Simulation summary

- RbKZnO2 (I4mm): DFT (PBEsol) hole mass (harmonic mean over directions) 2.128 m_e, shear modulus (Hill average) 13.09 GPa, Young's modulus (Hill average) 34.39 GPa, elastic constant C11 40.77 GPa, elastic constant C12 17.77 GPa
- RbKAuBi (Ama2): DFT (PBEsol) hole mass (harmonic mean over directions) 1.060 m_e, shear modulus (Hill average) 6.52 GPa, Young's modulus (Hill average) 17.14 GPa, Poisson's ratio (Hill average) 0.315, longitudinal speed of sound in a polycrystal 1.995 km/s
- SrN3I (P21/m): BEEF-vdW (remark: doubtful) hole mass (harmonic mean over directions) 0.955 m_e
- LaInSe2 (Pmn21): optB88-vdW hole mass (harmonic mean over directions) 0.292 m_e
- Zn3SbI3 (Pm): PBEsol+U hole mass (harmonic mean over directions) 0.239 m_e
- Zr4Rh4BiSb3 (P-43m): DFT-LDA hole mass (harmonic mean over directions) 0.422 m_e, energy of mixing from ZrRhSb and ZrRhBi in the F-43m structure 1.743 meV/atom
- LaRhF6 (R-3): rev-vdW-DF2 (remark: doubtful: it relaxed to a cell whose proportions differ from the given one's by over 8%) hole mass (harmonic mean over directions) 4.591 m_e
- Na3SrCa2AsSb2 (Amm2): PBEsol+D3(BJ) hole mass (harmonic mean over directions) 0.249 m_e, energy of mixing from Na3Sr3AsSb2 and Na3Ca3AsSb2 in the P-62m structure 1.046 meV/atom
- LiCu2VS3Se (Cm): AM05 (remark: doubtful) hole mass (harmonic mean over directions) 0.793 m_e
- CsInTe2 (I-4m2): DFT (PBEsol) hole mass (harmonic mean over directions) 0.743 m_e, shear modulus (Hill average) 12.34 GPa, Young's modulus (Hill average) 31.34 GPa, elastic constant C11 48.69 GPa, elastic constant C12 8.11 GPa
- BaCu2HfTe4 (I222): BLYP hole mass (harmonic mean over directions) 0.569 m_e
- BaSr3H4N4 (Imm2): TASK hole mass (harmonic mean over directions) 1.132 m_e
- NaLiBe2P2 (P-3m1): DFT (PBEsol) hole mass (harmonic mean over directions) 0.445 m_e, shear modulus (Hill average) 42.65 GPa, Young's modulus (Hill average) 101.8 GPa, elastic constant C11 197.0 GPa, elastic constant C12 45.90 GPa
- K2NbSbO6 (Fm-3m): mBJ (remark: doubtful) hole mass (harmonic mean over directions) 1.624 m_e
- Ag6TeO6 (R-3): r2SCAN meta-GGA hole mass (harmonic mean over directions) 1.433 m_e
- LuScGe2O7 (C2): DFT (PBEsol) (remark: doubtful) hole mass (harmonic mean over directions) 2.418 m_e